Simulation summary

In4BP5 (R3m) by GFN1-xTB (tight binding) => atomic volume 24 Å³/atom
HfSi4C3Ge2 (Cm) by HSE => atomic volume 15 Å³/atom
In4PN2Sb (Pm) by HISS (remark: without LO-TO splitting) => highest Γ-point phonon frequency 536 cm^-1
intermetallic SrCaPtAu (F-43m) by LAK => atomic volume 26 Å³/atom
B2NP (I-42d) by GFN1-xTB (tight binding) => B_0 243 GPa
InGaSSe2 (Cc) by optB88-vdW => calculated band gap 0.8 eV
Ga2AlN2P (P3m1), -1% biaxial strain in the (11-20) plane by r²SCAN (remark: doubtful) => electron-phonon coupling parameter 0.166, electronic mean free path ℓ at 300 K 39.26 nm
NbPt2Se4Te2 (C2/m), on the lattice of VPt2Se4Te2 by rev-vdW-DF2 => electronic density of states near the Fermi level (within about 0.2 eV) 0.816 states/eV per atom
PdPbF6 (R-3), -2% biaxial strain in the (0001) plane by HSE12s+SOC (remark: doubtful: it relaxed to a cell whose proportions differ from the given one's by over 8%) => calculated min. direct gap 3.658 eV, total energy per atom referenced to zero strain 0.348 meV per atom, mean in-plane stress (negative in compression) -0.133 GPa
Cs5AgI4 (cesium silver iodide) (I4/mmm) by GGA-PBEsol => single-crystal elastic constant C13 2.32 GPa, single-crystal elastic constant C33 22.88 GPa, single-crystal elastic constant C44 2.03 GPa, isotropic Poisson ratio (VRH) 0.305, longitudinal sound speed in the polycrystalline material 1.964 km/s, polycrystalline transverse sound velocity 1.040 km/s
Cu2ZnGeTe4 (I-42m) by PET-OMat-S (machine-learned potential) => atomic volume 28 Å³/atom
FeIrRh3 (Cm) by LDA (remark: not the ground state) => net magnetization 0.5 μB per atom
TiNbC (titanium niobium carbide) (I4_1md) by GGA-PBEsol => electronic density of states near the Fermi level (within about 0.4 eV) 0.693 states/eV per atom, modulus of rigidity (Hill average) 42.86 GPa, VRH Young's modulus 119.5 GPa, single-crystal elastic constant C11 296.7 GPa, single-crystal elastic constant C12 89.69 GPa, single-crystal elastic constant C13 181.8 GPa
GaAl4N5 (I4/m) by AK13 => harmonic mean of the directional hole effective masses 0.628 m_0
BaCaSe2 (barium calcium selenide) (P6_3/mmc) by r²SCAN => calculated min. direct gap 2.854 eV
GeSiS4 (I-4) by TASK => m_e* 0.97 m_0
Sn2PtS3Se3 (Cm), at 2 GPa by DD-RSH-CAM => calculated min. direct gap 1.794 eV
ZnScAlSe3Te (P1) by SCAN => calculated min. direct gap 1.848 eV
MgVO2 (magnesium vanadium oxide) (C2/m) by mBJ => net magnetization 0.0 μB per atom
CdSnPAs (R3m) by HSE (remark: without LO-TO splitting) => highest Γ-point phonon frequency 336 cm^-1
BaSrBeAs2 (barium strontium beryllium arsenide) (Cmc2_1) by PET-OMat-S (machine-learned potential) => modulus of rigidity (Hill average) 23.87 GPa, VRH Young's modulus 58.99 GPa, isotropic Poisson ratio (VRH) 0.236, longitudinal sound speed in the polycrystalline material 3.986 km/s, polycrystalline transverse sound velocity 2.344 km/s, Debye characteristic temperature from elastic data 250.8 K
HfScNi4Si4 (Cmmm) by GGA-PBEsol => electronic density of states near the Fermi level (within about 0.4 eV) 0.602 states/eV per atom, modulus of rigidity (Hill average) 75.03 GPa, VRH Young's modulus 196.8 GPa, max. Γ phonon freq. (computed cell) 506.9 cm^-1, alloy formation enthalpy from the I4/mmm parent compounds ScNi2Si2 and HfNi2Si2 -0.602 meV per atom, isotropic Poisson ratio (VRH) 0.311
ScAlN2 (scandium aluminum nitride) (P3m1), uniaxial strain ε = -0.75% along [11-20] by r²SCAN => atomic volume 12 Å³/atom
Cs3CuF6 (cesium copper fluoride) (P-1), pressurized to 6 GPa by HISS => maximum atom-resolved spin moment 1.355 Bohr magnetons